compound & case & method & remark & result \\
\hline
amorphous In-Ga-Zn-O (In:Ga:Zn = 1:2:1) & O atom (bonded to 2 In and 1 Zn; 2.61 Å from the defect) at interstitial H (charge +1; as a hydroxyl; nearest metals Zn at 2.5 Å, Zn at 2.5 Å, Zn at 2.5 Å, Ga at 3.2 Å and Ga at 3.2 Å) & LAK on r2SCAN geometries & such values missed their lab check; a learned potential made the glass & oxygen-17 quadrupolar coupling C_Q 5.24 MHz \\
amorphous In-Ga-Zn-O (In:Ga:Zn = 1:1:2) & O atom (bonded to 1 In, 1 Ga and 1 Zn at 1.83 to 2.13 Å), no defects, quench #5 & r²SCAN & such values missed their lab check; a learned potential made the glass & oxygen-17 quadrupolar coupling C_Q 5.37 MHz; quadrupolar asymmetry 0.33 \\